Ca₃NbN₃ [Cmcm], neutral vacant calcium site (4-fold site), 28-atom supercell
functional: WC
remark: doubtful: the moment doesn't fit the electron count, so bands are partly filled on this k-mesh
net magnetic moment of the simulation cell (spin only): 0.666 μB
largest local spin magnetic moment μ_spin: 0.114 μB

Mg2ScBiO6 [R3], Sn substituting for Bi, 1 in 4
functional: optB86b-vdW
net magnetic moment of the simulation cell (spin only): 0.999 μB
largest local spin magnetic moment μ_spin: 0.119 μB

Cs2PdH4 [P42/mnm], neutral H interstitial, 28-atom cell
functional: DFT-LDA
net magnetic moment of the simulation cell (spin only): 1 μB
largest local spin magnetic moment μ_spin: 0.289 μB

Ga4Al4Te3Se5 [P3m1], P substituting for Se (site 2 of 5), 1 in 20
functional: HSE06+D3(BJ)
remark: doubtful
net magnetic moment of the simulation cell (spin only): 1 μB
largest local spin magnetic moment μ_spin: 0.192 μB

MgIn₂SnO₆ [R3], neutral antisite magnesium on the indium sublattice (site 2 of 2), 40-atom supercell
functional: LAK
net magnetic moment of the simulation cell (spin only): 0.992 μB
largest local spin magnetic moment μ_spin: 0.082 μB

Cs₂PtHgBr₆ [I4/mmm], neutral vacant bromine site (next to 1 Pt), 30-atom supercell
functional: GGA-PBEsol
remark: doubtful: the moment doesn't fit the electron count, so bands are partly filled on this k-mesh
net magnetic moment of the simulation cell (spin only): 0.561 μB
largest local spin magnetic moment μ_spin: 0.192 μB

carborundum [P3m1], silicon-site niobium (site 3 of 5), 1 in every 35 substituted
functional: r2SCAN+D3(BJ)
net magnetic moment of the simulation cell (spin only): 1 μB
largest local spin magnetic moment μ_spin: 0.424 μB

ordered Sn₀.₃₁₂₅Ge₀.₄₃₇₅Si₀.₂₅ [P3m1], tin-site aluminum (next to 3 Si and 1 Sn), 1 in every 15 substituted
functional: DFT-LDA
remark: doubtful
net magnetic moment of the simulation cell (spin only): 0.004 μB
largest local spin magnetic moment μ_spin: 0.000 μB

MgCoF₄ [Cmmm], fluorine-site oxygen (next to 1 Co and 2 Mg), 6.25% O-doped, +1% (001) epitaxial strain ({001} in tetragonal indexing)
functional: PBEsol+SOC
net magnetic moment of the simulation cell (spin only): 12.98 μB
largest local spin magnetic moment μ_spin: 2.865 μB
largest orbital moment magnitude on any atom: 0.245 μB

K₂NaInBr₄ [P2/m], sodium-site magnesium, 1 in every 4 substituted
functional: mBEEF
net magnetic moment of the simulation cell (spin only): 0.997 μB
largest local spin magnetic moment μ_spin: 0.056 μB

CrAuF6 [R-3], Ni substituting for Cr, 1 in 4
functional: r2SCAN meta-GGA
net magnetic moment of the simulation cell (spin only): 8 μB
largest local spin magnetic moment μ_spin: 1.895 μB

ordered Cs₀.₅Rb₀.₅NaSe [P4mm], neutral vacant rubidium site, 24-atom supercell
functional: GGA-PBEsol
remark: doubtful: the moment doesn't fit the electron count, so bands are partly filled on this k-mesh
net magnetic moment of the simulation cell (spin only): 0.663 μB
largest local spin magnetic moment μ_spin: 0.134 μB

rhombohedral perovskite lanthanum gallium oxide, lanthanum-site sodium, 1 in every 6 substituted
functional: r2SCAN+D3(BJ)-ATM
net magnetic moment of the simulation cell (spin only): 2 μB
largest local spin magnetic moment μ_spin: 0.297 μB

cubic antiperovskite Ca3GeO [Pm-3m], C substituting for O, 25% C
functional: AM05
remark: doubtful: the moment doesn't fit the electron count, so bands are partly filled on this k-mesh
net magnetic moment of the simulation cell (spin only): 0.888 μB
largest local spin magnetic moment μ_spin: 0.219 μB

ZnBF5 [C2/c], Au substituting for Zn, 1 in 4
functional: GGA-PBEsol
net magnetic moment of the simulation cell (spin only): 1 μB
largest local spin magnetic moment μ_spin: 0.535 μB

In2AlAs3 [P63mc], Cd substituting for In (site 1 of 2), 1 in 16
functional: DFT-LDA
remark: doubtful
net magnetic moment of the simulation cell (spin only): 0.000 μB
largest local spin magnetic moment μ_spin: 0.000 μB

PbAl₂TiO₆ [C2/c], neutral hydrogen in an interstitial position, 40-atom supercell
functional: r2SCAN meta-GGA
net magnetic moment of the simulation cell (spin only): 1 μB
largest local spin magnetic moment μ_spin: 0.161 μB

ordered CdSe₀.₅Te₀.₅ [Pmm2], selenium-site bismuth (site 2 of 3), 1 in every 6 substituted
functional: GGA-PBEsol
remark: doubtful
net magnetic moment of the simulation cell (spin only): 0.334 μB
largest local spin magnetic moment μ_spin: 0.091 μB

HfSn₃S₆Se₂ [Pm], neutral vacant selenium site (site 2 of 2), 24-atom supercell
functional: DFT-LDA
remark: doubtful
net magnetic moment of the simulation cell (spin only): 0.165 μB
largest local spin magnetic moment μ_spin: 0.022 μB

Li₈N₂Te [I4₁md], tellurium-site phosphorus, 1 in every 4 substituted
functional: HSE06 hybrid DFT
remark: doubtful
net magnetic moment of the simulation cell (spin only): 0.265 μB
largest local spin magnetic moment μ_spin: 0.051 μB

Ga₄Al₄NP₇ [P1], gallium-site lead (site 3 of 4), 1 in every 8 substituted
functional: r2SCAN meta-GGA
remark: doubtful: the moment doesn't fit the electron count, so bands are partly filled on this k-mesh
net magnetic moment of the simulation cell (spin only): 0.778 μB
largest local spin magnetic moment μ_spin: 0.176 μB

CsMgH₃ [R-3m], magnesium-site sodium (site 1 of 2), with 16.7% sodium
functional: PBEsol+D3(BJ)
remark: doubtful
net magnetic moment of the simulation cell (spin only): 0.260 μB
largest local spin magnetic moment μ_spin: 0.024 μB

NiTeO₄ [P2₁/c], oxygen-site fluorine (next to 2 Ni and 1 Te), 1 in every 24 substituted
functional: GGA-PBEsol
remark: doubtful: the moment doesn't fit the electron count, so bands are partly filled on this k-mesh
net magnetic moment of the simulation cell (spin only): 0.721 μB
largest local spin magnetic moment μ_spin: 1.453 μB

MgAg₂InF₇ [Imma], indium-site cadmium, 1 in every 4 substituted
functional: GGA-PBEsol
net magnetic moment of the simulation cell (spin only): 1 μB
largest local spin magnetic moment μ_spin: 0.255 μB